Calculated properties

Task: estimate the LAK + Boltzmann transport with a constant mean free path result for LiB in P63/mmc (r2SCAN structure) (remark: the same calculation in r2SCAN missed its lab check; the lattice has imaginary phonons at 295 K in one or more functionals; the mean Hall coefficient's sign depends on the scattering that is assumed; so anisotropic that a polycrystal's value can lie far from the mean).
Answer: initial slope dρ_H/dB of the ordinary Hall resistivity for B ∥ a at 295 K (negative if electron-like) -5.77 ×10⁻¹⁰ m³/C, ordinary weak-field Hall coefficient at 295 K with the field along the c axis (negative for electron-like carriers) 0.520 ×10⁻¹⁰ m³/C and ordinary Hall effect (OHE) coefficient averaged over orientations at 295 K (weak field, negative for electrons) -3.68 ×10⁻¹⁰ m³/C

Q: What does binary-encounter-Bethe (BEB) theory on Hartree-Fock orbitals with an ωB97M-V threshold give for gaseous GaMe2(NCO) (name: (isocyanato)dimethylgallium) (remark: not checked against measurements)?
A: The total electron impact ionisation cross-section at 70 eV is 12.4 Å², the total electron impact ionisation cross-section at 100 eV is 12.4 Å², the total electron impact ionisation cross-section at 200 eV is 10.3 Å², the total electron impact ionisation cross-section at 500 eV is 6.37 Å² and the total electron impact ionisation cross-section at 1000 eV is 3.99 Å².

Q: What does r2SCAN give for the Σ17 (223)[1-10] symmetric tilt grain boundary in diamond-cubic Ge (remark: a lower structure may exist; may depend on the cell's size)?
A: The largest interstitial void radius, measured to the nearest nucleus is 2.98 Å.

Q: What does optB88-vdW//rev-vdW-DF2 give for O₂ adsorption on Ni-terminated δ-Ni₂Si(100), axes ordered b < a < c (remark: the same calculation in rev-vdW-DF2 missed its lab check; some starts fell apart, so it may be short-lived)?
A: The Ead (negative = bound) is -1.85 eV and the formation energy ΔEf with respect to gaseous H₂O and H₂ is 2.92 eV.

Q: What does transition-state theory on rev-vdW-DF2//r²SCAN+rVV10 give for the reaction SiCl2(g) + H* → SiHCl2* (insertion in a surface bond) at a surface Si atom on hydrogen-terminated Si(001)-2×1 surface, in-plane strain +1.5% (positive = tensile) (cell cross-section 2.44 nm² parallel to the surface) (remark: not checked against measurements)?
A: The common logarithm of the barrier-crossing frequency per free site, in s⁻¹, from the gas at 1 Torr and 400 °C is 0.3, the common logarithm of the barrier-crossing frequency per free site, in s⁻¹, from the gas at 1 Torr and 600 °C is 0.7, the common logarithm of the barrier-crossing frequency per free site, in s⁻¹, from the gas at 1 Torr and 800 °C is 0.9, the common logarithm of the barrier-crossing frequency per free site, in s⁻¹, from the gas at 1 Torr and 1000 °C is 1.1, the log10 of the rate coefficient in s⁻¹ for crossing the barrier out of the adsorbed state at 400 °C is 7.4 and the log10 of the rate coefficient in s⁻¹ for crossing the barrier out of the adsorbed state at 600 °C is 8.5.

Task: estimate the HSE06 result for a missing indium atom in bixbyite In₂O₃ in #206 (charge -2, spin 1/2, on the In site with 6 O at a mean 2.19 Å, about C1 symmetry, nucleus: O with 3 In at 2.09 to 2.15 Å, 3.04 Å from the atom with the most spin) (remark: this charge is never the stable one).
Answer: p-orbital spin population in the atom's PAW sphere 0.039 electrons

Q: What does RPBE//rev-vdW-DF2 give for AlI₃ adsorbed on the Al/Rh-terminated RhAl(110) surface (remark: the same calculation in rev-vdW-DF2 missed its lab check on binding energies; some starts fell apart, so it may be short-lived)?
A: The adsorption Gibbs free energy ΔG_ads(T, p) at T = 200 °C and p = 10 Pa, harmonic approximation is -0.25 eV, the adsorption Gibbs free energy ΔG_ads(T, p) at T = 300 °C and p = 10 Pa, harmonic approximation is 0.02 eV and the adsorption Gibbs free energy ΔG_ads(T, p) at T = 400 °C and p = 10 Pa, harmonic approximation is 0.28 eV.

Task: estimate the B2GP-PLYP-D3(BJ)//ωB97X-D3(BJ) result for O⁻ formation from gaseous PtO₃ by electron-induced ion-pair dissociation, leaving PtO₂⁺ (remark: not checked against measurements; the double hybrid and the other functionals disagree).
Answer: thermochemical reaction threshold ΔE(0 K) 13.72 eV

Q: What does r2SCAN give for tetragonal P42/nmc Hf₀.₅Zr₀.₅O₂ with Mn substituting 3.12% of the cation sites and charge-compensating vacancies on 1.56% of the O sites (zero stress, one Zr₁₆Hf₁₅MnO₆₃ special quasirandom structure (SQS)) (remark: the same calculation in r2SCAN+rVV10 missed its lab check)?
A: The E − E_Pca2_1 is 42.8 meV per formula unit.

Q: What does r²SCAN+rVV10 give for an unsupported (001) thin film of β-phase (C2/m) Ga₂O₃ with a thickness of 6 cation layers (indexed using lattice parameters 12.2, 3.0 and 5.8 Å, 2×1 simulation cell, 4 HF per 37 Å² added to each of the two surfaces) (remark: the same calculation in HSE06 missed its lab check; some molecules are loosely bound and turn easily; sensitive to the arrangement of H; the k-mesh can miss a band edge)?
A: The IP (bulk VBM, average of both sides) is 9.47 eV.

Q: What does r²SCAN with HSE06 band edges + a polaron self-interaction correction give for As on S's site in zinc-blende ZnS in F-43m (remark: may be too deep; the host's gap may be too narrow; this method missed its lab check)?
A: The transition level ε(0/1−) measured from the VBM is 1.25 eV and the transition level ε(0/1−) measured down from the CBM is 2.13 eV.

Q: What does r²SCAN+rVV10 give for H2O adsorbed on α-cristobalite SiO2(101) with 4.9 OCH3 per nm² (coverage 0.61 per nm², intact) (remark: not checked against measurements; at best metastable, as a reacted form is lower in r2SCAN+rVV10)?
A: The energy of adsorption, negative when adsorption is favorable is -0.48 eV.

Q: What does HSE06 give for a Si dangling bond (backed by three C) near the interface of nitrided SiO2 on the polar faces of 4H-SiC (0.7 Å into the 4H-SiC from interface 1, the Si face, (0001), of 4H-SiC against nitrided SiO2, total charge 0, reaction: Si• + H2O → Si-OH + H) (remark: one path at one site in one model; the bonds that change differ from those named; not checked against measurements)?
A: The activation barrier in the forward direction is 0.99 eV, the backward barrier is 0.83 eV and the reaction energy is 0.16 eV.

Q: What does RPBE//rev-vdW-DF2 give for cyclic CCHCHCHCH adsorbed on Al-terminated RuAl(100) (remark: the same calculation in rev-vdW-DF2 missed its lab check)?
A: The formation energy ΔEf with respect to gaseous CH₄ and H₂ is 6.59 eV.

Q: What does B2GP-PLYP-D3(BJ)//ωB97X-D3(BJ) give for the gas-phase dissociative ionization e⁻ + Si(NMe2)(OMe) → Si(OMe) + NMe2⁺ + 2 e⁻ (remark: not checked against measurements; a ground state's spin is unsure; the ion is taken intact, though it has a lower isomer)?
A: The thermochemical reaction threshold ΔE(0 K) is 12.76 eV.

Q: What does r²SCAN+rVV10 give for the P21/c phase of ZrO₂ (epitaxial constraint: polar phase (101), biaxial strain -1%, orientation chosen by lowest energy for this phase) (remark: the monoclinic phase is strongly distorted)?
A: The crystal density is 5.759 g/cm³ and the effective frequency of the polar phonons is 242 cm⁻¹.